{"compound": "SiH3Cl* dissociation to SiH2Cl* + H* over Si-precovered, Si-terminated Mo3Si(110) (8.9 adatoms/nm²)", "system": "simulation cell of 1.35 nm² in the surface plane", "method": "r²SCAN+rVV10//rev-vdW-DF2", "remark": "not checked against measurements", "reaction energy (each species adsorbed separately) [eV]": -1.09}